Computed values

Formula	Space group	Case	Method	Result
epsilon1-Cu3Ge	Pmmn	-	r2SCAN+rVV10	net magnetic moment 0.0 μB per atom
triclinic lead magnesium zirconium oxide Pb7MgZr8O24	P1, #1	-	B3LYP	volume 15 Å³ per atom
monoclinic silver magnesium gallium selenide AgMgGaSe3	Cm, #8	-	r2SCAN+rVV10	formation energy -0.8 eV per atom
ScMoO4	P-1	-	PBE0	volume 11 Å³ per atom
TcFe8	Fmmm	(113) surface	r2SCAN meta-GGA	work function 4.3 eV
tetragonal Be2SnSiAs4	I-4, #82	mercury atom occupying a beryllium lattice site	the study of a defect (r2SCAN, against HSE06's band edges)	defect's formation energy in mid-gap, under the growth that favours it 0.45 eV; defect's formation energy in mid-gap on its cheapest site, under the growth that favours it 0.45 eV
tetragonal Ni-Cu-In compound Ni2CuIn	I4/mmm, #139	-	r2SCAN meta-GGA	density 9.51 g/cm³; energy above competing phases 46 meV/atom; cohesive energy 3.97 eV/atom; states at Fermi level 0.33 per eV per atom
orthorhombic Hf-V-W compound HfVW(001)	Imma, #74	-	r2SCAN meta-GGA	surface energy 2.7 J/m²
orthorhombic CuGaO2 (copper gallium oxide)	Pna21, #33	-	r2SCAN meta-GGA	formation energy -1.3 eV per atom
calcium ferrite-type strontium indate	-	-	DD-RSH-CAM with spin-orbit coupling	computed excess of the least direct gap over the band gap by DD-RSH-CAM 0.07 eV
monoclinic bismuth gold telluride BiAuTe(100)	C2/m, #12	-	the study of adsorption in HSE06+D4 (starting from r2SCAN+rVV10's structures)	adsorption energy of H by HSE06+D4 0.39 eV; adsorption energy of Cl by HSE06+D4 -0.66 eV; adsorption energy of H less that of Cl by HSE06+D4 1.05 eV
K2GeAs2	Ibam	(100) surface	r2SCAN meta-GGA	surface energy 0.3 J/m²
NiAs-type nickel(II) telluride	-	-	r2SCAN+rVV10	net magnetic moment 0.0 μB per atom
orthorhombic Sr-Pd-In compound SrPdIn2(110)	Cmcm, #63	-	the study of adsorption in the RPA (on RPBE's orbitals and structures)	energy of CO on one atom less that at its best other site, in the RPA 0.13 eV
orthorhombic Ta-Rh-Ga compound TaRhGa(110)	Pnma, #62	-	r2SCAN meta-GGA	work function 4.4 eV
hexagonal hafnium aluminum carbide Hf2Al3C4	P63/mmc, #194	neutral carbon vacancy defect	r2SCAN meta-GGA	change of the net moment by a vacancy 0.00 μB